- isolated Ag atom on Ru(0001) precovered with 1 ML of fcc-site H: transition-state theory on rev-vdW-DF2 with r2SCAN+rVV10's prefactor (remark: the same calculation in r2SCAN+rVV10 missed its lab check on barriers) per-path rate constant for hopping in the lowest-barrier direction at 25 °C 6.8e+08 s⁻¹, per-path rate constant for hopping in the lowest-barrier direction at 100 °C 3.1e+09 s⁻¹, per-path rate constant for hopping in the lowest-barrier direction at 250 °C 1.8e+10 s⁻¹, per-path rate constant for hopping in the lowest-barrier direction at 400 °C 4.6e+10 s⁻¹
- B_1 on Cu(111): transition-state theory on RPBE with r2SCAN+rVV10's prefactor (remark: the same calculation in r2SCAN+rVV10 missed its lab check on barriers; only a scale, as the barrier is under 3 kT) per-path rate constant for hopping in the lowest-barrier direction at 100 °C 5.5e+11 s⁻¹, per-path rate constant for hopping in the lowest-barrier direction at 250 °C 1.2e+12 s⁻¹, per-path rate constant for hopping in the lowest-barrier direction at 400 °C 1.8e+12 s⁻¹
- isolated Cu adatom on Mo(110) with a 0.5 ML (2×1) overlayer of O occupying threefold hollow sites: transition-state theory on r2SCAN+rVV10 (remark: this method missed its lab check on barriers) per-path rate constant for hopping in the lowest-barrier direction at 25 °C 2.8e+06 s⁻¹, per-path rate constant for hopping in the lowest-barrier direction at 100 °C 4.2e+07 s⁻¹, per-path rate constant for hopping in the lowest-barrier direction at 250 °C 9.3e+08 s⁻¹, per-path rate constant for hopping in the lowest-barrier direction at 400 °C 5.2e+09 s⁻¹
- Cu/Ir(111) (single adatom, 1.5% biaxial tensile strain): transition-state theory on PBEsol with r2SCAN+rVV10's prefactor (remark: not checked against measurements) per-path rate constant for hopping in the lowest-barrier direction at 25 °C 3.8e+09 s⁻¹, per-path rate constant for hopping in the lowest-barrier direction at 100 °C 1.4e+10 s⁻¹, per-path rate constant for hopping in the lowest-barrier direction at 250 °C 5.8e+10 s⁻¹
- Bi_1 on Co(0001): transition-state theory on RPBE (remark: the same calculation in r2SCAN+rVV10 missed its lab check on barriers; only a scale, as the barrier is under 3 kT) per-path rate constant for hopping in the lowest-barrier direction at 25 °C 2.7e+11 s⁻¹, per-path rate constant for hopping in the lowest-barrier direction at 100 °C 3.3e+11 s⁻¹, per-path rate constant for hopping in the lowest-barrier direction at 250 °C 4.1e+11 s⁻¹, per-path rate constant for hopping in the lowest-barrier direction at 400 °C 4.7e+11 s⁻¹
- a single Bi adatom on Ag(111): transition-state theory on PBEsol with r2SCAN+rVV10's prefactor (remark: the same calculation in r2SCAN+rVV10 missed its lab check on barriers; only a scale, as the barrier is under 3 kT) per-path rate constant for hopping in the lowest-barrier direction at 25 °C 1e+11 s⁻¹, per-path rate constant for hopping in the lowest-barrier direction at 100 °C 1.7e+11 s⁻¹, per-path rate constant for hopping in the lowest-barrier direction at 250 °C 2.9e+11 s⁻¹, per-path rate constant for hopping in the lowest-barrier direction at 400 °C 4e+11 s⁻¹
- a single Mo adatom on Si(111), with one Cl on each top Si atom: transition-state theory on r2SCAN+rVV10 (remark: this method missed its lab check on barriers; the search for paths was incomplete; a lower route may have been missed; a saddle lies slightly off the traced path; it has partly or wholly broken a bond of the surface; assumes that the spin changes freely along the path) per-path rate constant for hopping in the lowest-barrier direction at 25 °C 0.49 s⁻¹, per-path rate constant for hopping in the lowest-barrier direction at 100 °C 220 s⁻¹, per-path rate constant for hopping in the lowest-barrier direction at 250 °C 240000 s⁻¹, per-path rate constant for hopping in the lowest-barrier direction at 400 °C 1.2e+07 s⁻¹
- Pt_1 on Rh(100): transition-state theory on PBEsol with r2SCAN+rVV10's prefactor (remark: the same calculation in r2SCAN+rVV10 missed its lab check on barriers) per-path rate constant for hopping in the lowest-barrier direction at 25 °C 4.7e-06 s⁻¹, per-path rate constant for hopping in the lowest-barrier direction at 100 °C 0.017 s⁻¹, per-path rate constant for hopping in the lowest-barrier direction at 250 °C 180 s⁻¹, per-path rate constant for hopping in the lowest-barrier direction at 400 °C 32000 s⁻¹
- a single Mo adatom on one layer of pseudomorphic W on Ta(110): transition-state theory on PBEsol with r2SCAN+rVV10's prefactor (remark: not checked against measurements; the added element's arrangement is assumed) per-path rate constant for hopping in the lowest-barrier direction at 25 °C 0.00012 s⁻¹, per-path rate constant for hopping in the lowest-barrier direction at 100 °C 0.25 s⁻¹, per-path rate constant for hopping in the lowest-barrier direction at 250 °C 1500 s⁻¹, per-path rate constant for hopping in the lowest-barrier direction at 400 °C 180000 s⁻¹
- single Al atom adsorbed on the pristine β-Mo₂N(001) surface: transition-state theory on rev-vdW-DF2 (remark: the same calculation in r2SCAN+rVV10 missed its lab check on barriers) per-path rate constant for hopping in the lowest-barrier direction at 25 °C 0.11 s⁻¹, per-path rate constant for hopping in the lowest-barrier direction at 100 °C 64 s⁻¹, per-path rate constant for hopping in the lowest-barrier direction at 250 °C 93000 s⁻¹, per-path rate constant for hopping in the lowest-barrier direction at 400 °C 5.3e+06 s⁻¹
- single Ru adatom on W(110) with Ge in a quarter of its top layer: transition-state theory on PBEsol with r2SCAN+rVV10's prefactor (remark: not checked against measurements; the added element's arrangement is assumed) per-path rate constant for hopping in the lowest-barrier direction at 25 °C 0.0039 s⁻¹, per-path rate constant for hopping in the lowest-barrier direction at 100 °C 3.5 s⁻¹, per-path rate constant for hopping in the lowest-barrier direction at 250 °C 8200 s⁻¹, per-path rate constant for hopping in the lowest-barrier direction at 400 °C 610000 s⁻¹
- single Ru adatom on monolayer MoS2 under 1.5% of biaxial tension: transition-state theory on PBEsol with r2SCAN+rVV10's prefactor (remark: the same calculation in r2SCAN+rVV10 missed its lab check on barriers) per-path rate constant for hopping in the lowest-barrier direction at 25 °C 0.00022 s⁻¹, per-path rate constant for hopping in the lowest-barrier direction at 100 °C 0.43 s⁻¹, per-path rate constant for hopping in the lowest-barrier direction at 250 °C 2500 s⁻¹, per-path rate constant for hopping in the lowest-barrier direction at 400 °C 300000 s⁻¹
- a single Sn adatom on bare TiN(100): transition-state theory on rev-vdW-DF2 with r2SCAN+rVV10's prefactor (remark: the same calculation in r2SCAN+rVV10 missed its lab check on barriers; the program warned about an electronic state) per-path rate constant for hopping in the lowest-barrier direction at 25 °C 12 s⁻¹, per-path rate constant for hopping in the lowest-barrier direction at 100 °C 2100 s⁻¹, per-path rate constant for hopping in the lowest-barrier direction at 250 °C 730000 s⁻¹, per-path rate constant for hopping in the lowest-barrier direction at 400 °C 1.9e+07 s⁻¹
- Cu monomer on the bare WC(0001) surface with W termination: transition-state theory on rev-vdW-DF2 with r2SCAN+rVV10's prefactor (remark: the same calculation in r2SCAN+rVV10 missed its lab check on barriers) per-path rate constant for hopping in the lowest-barrier direction at 25 °C 1.2e+09 s⁻¹, per-path rate constant for hopping in the lowest-barrier direction at 100 °C 5.4e+09 s⁻¹, per-path rate constant for hopping in the lowest-barrier direction at 250 °C 3.1e+10 s⁻¹, per-path rate constant for hopping in the lowest-barrier direction at 400 °C 8.1e+10 s⁻¹
- Ag_1 on Pt(111): transition-state theory on PBEsol with r2SCAN+rVV10's prefactor (remark: the same calculation in r2SCAN+rVV10 missed its lab check on barriers; only a scale, as the barrier is under 3 kT) per-path rate constant for hopping in the lowest-barrier direction at 250 °C 8.3e+10 s⁻¹, per-path rate constant for hopping in the lowest-barrier direction at 400 °C 1.6e+11 s⁻¹
- single Co atom adsorbed on monolayer WS₂: transition-state theory on HSE06//r2SCAN+rVV10 with r2SCAN+rVV10's prefactor (remark: the same calculation in r2SCAN+rVV10 missed its lab check on barriers) per-path rate constant for hopping in the lowest-barrier direction at 25 °C 6.1 s⁻¹, per-path rate constant for hopping in the lowest-barrier direction at 100 °C 1500 s⁻¹, per-path rate constant for hopping in the lowest-barrier direction at 250 °C 800000 s⁻¹, per-path rate constant for hopping in the lowest-barrier direction at 400 °C 2.6e+07 s⁻¹